When FeB2 in Pnma is calculated with r²SCAN, the bulk modulus is 327 GPa.
When Rb4K2SbAs in No. 187 is calculated with r²SCAN+rVV10, the abs(CQ) for As is 2.22 MHz and the position of the highest-frequency peak in the arsenic NQR spectrum is 1.11 MHz.
When Ca2Al2Ge3 in No. 12 is calculated with r²SCAN, the interband ε2 at 3 eV is 17 and the interband ε2 at 5 eV is 9.9.
When HoCuPb in No. 186 is calculated with r²SCAN, the nearest-neighbour Cu–Pb distance is 2.73 Å and the nearest-neighbour Ho–Cu distance is 2.90 Å.
We ran r²SCAN+rVV10 on Ba2PdAu3Sb4 in No. 115 and found that its average interband contribution to Im(ε) in the 800–2500 nm range is 30.
When CsFeCrCl6 in No. 5 is calculated with r²SCAN+U+rVV10 shifted to the HSE06 gap, the n (λ = 589 nm, E at 3° to c) is 1.79, the b-axis refractive index at 589 nm is 1.82 and the index of refraction at 589 nm approximately perpendicular to the bc-plane is 1.83.
When K2PaSbO6 in P4/mmm is calculated with r²SCAN, the r2SCAN Eg w/o SOC is 2.97 eV.
We ran r²SCAN on CoPSe in P21/c and found that its convex hull distance ΔE_hull is 0.0 meV/atom, its atomization energy per atom is 4.02 eV per atom and its crystallographic density Dx is 6.28 g cm⁻³. In experiments on CoPSe (pyrite-type derivative, Pa-3), the density is 6.29 g/cm³ (298 K, high-pressure modification, X-ray density).
We ran r²SCAN on Na2SeF6 in No. 162 and found that its avg. Bader charge (Na) is 0.91 e, its avg. Bader charge (Se) is 2.37 e and its avg. Bader charge (F) is -0.70 e.
We ran HSE06 on Ge2WF8 in No. 2 and found that its size of the largest magnetic moment inside any tungsten atomic sphere is 0.89 Bohr magnetons.
When Mg6In2N in No. 123 is calculated with r²SCAN, the width of the hyperbolic region is 0.00 eV and the average interband contribution to Im(ε) in the 800–2500 nm range is 38.
When the Mössbauer hyperfine parameters of 119Sn in Ca6Au5Sn in No. 71 is calculated with r²SCAN, the isomer shift (IS) at the Sn site relative to CaSnO3 or SnO2 is 2.07 mm/s, the quadrupole splitting (QS) at the Sn site is 0.80 mm/s, the electric field gradient Vzz at Sn is -9.45 ×10²¹ V/m² and the quadrupole asymmetry parameter for tin is 0.35.
When NaInSnSe4 in No. 82 is calculated with HSE06, the calculated Eg is 2.47 eV.
We ran r²SCAN+U on Mg2FeTaO6 in No. 11 and found that its convex hull distance ΔE_hull is 101 meV/atom, its crystallographic density Dx is 6.11 g cm⁻³ and its formation energy E_f calculated with spin–orbit coupling (SOC) is -2.716 eV per atom.
We ran r²SCAN on Zr4IrCu in No. 123 and found that its unscreened Drude plasma energy is 3.46 eV, its smallest principal Drude plasma energy ħω_p is 2.49 eV, its energy of the lowest plasmon mode is 13.31 eV, its solar absorptance αs (opaque) is 39 %, its visible light transmission (VLT) through a 10 nm film is 19 % and its width of the hyperbolic region is 0.00 eV.
When BaMnSnS4 in No. 43 is calculated with r²SCAN+rVV10, the b-axis hole effective mass is 6.9 m_0 and the hole eff. mass (c direction) is 8.1 m_0.
We ran r²SCAN on Pb2Al2Si2O9 in No. 60 and found that its effective electron mass in the c direction is 0.50 m_0, its effective mass of electrons along the crystallographic b axis is 0.83 m_0 and its electron m* (∥ a) is 0.99 m_0.
When CsGaTe2 in No. 15 is calculated with r²SCAN+rVV10, the elastic modulus c44 is 5.7 GPa, the elastic modulus c55 is 5.7 GPa, the elastic modulus c66 is 20.7 GPa, the elastic modulus c15 is 0.1 GPa, the elastic modulus c25 is 0.1 GPa and the elastic modulus c35 is 0.1 GPa.
When C4H7Al3FN2O12P3 in P-1 is calculated with r²SCAN+rVV10, the elastic modulus c24 is -0.1 GPa, the elastic modulus c25 is 10.6 GPa, the elastic modulus c26 is -9.7 GPa, the elastic modulus c34 is 5.7 GPa, the elastic modulus c35 is 9.1 GPa and the elastic modulus c36 is -6.0 GPa.
We ran r²SCAN on Sr2ZnAl4Si3 in No. 115 and found that its calculated Eg is 0.00 eV.
When Y6ZnSi2 in No. 71 is calculated with r²SCAN, the Y 4d projected DOS at the Fermi level (states/eV per Y atom) is 0.66, the Zn 3d projected DOS at the Fermi level (states/eV per Zn atom) is 0.015 and the Si 3p projected DOS at the Fermi level (states/eV per Si atom) is 0.15.
We ran r²SCAN+rVV10 on BiIn2Te3 in No. 71 and found that its L* is 82, its a* is 3, its b* is -4 and its chroma C* is 5.
When La8CuMn7O24 in No. 221 is calculated with r²SCAN+U, the bulk modulus is 189 GPa.
We ran r²SCAN+U+rVV10 on CuNiI4 in No. 5 and found that its me* (DOS) is 5.4 m_0, its effective density of states for electrons at T = 300 K is 3.1e+20 cm^-3, its energy offset of the next same-spin conduction band is 0.92 eV, its hole mass is 1.9 m_0, its density-of-states mass md* for holes is 2.4 m_0 and its effective density of states for holes at T = 300 K is 9.2e+19 cm^-3.